Computed values

* amorphous GeS2, reaction Ge-S + H2 → Ge-H + H-S of one molecule with one Ge-S bond, at one 2.26 Å bond picked as typical, with the attacked Ge bonded to 4 S, and the leaving S to 2 Ge at an angle of 82° to the bond: r2SCAN+rVV10 (remark: not checked against measurements; a learned potential made the glass) energy of the molecule beside the bond before it reacts (relative to the free gas and the empty glass) 0.22 eV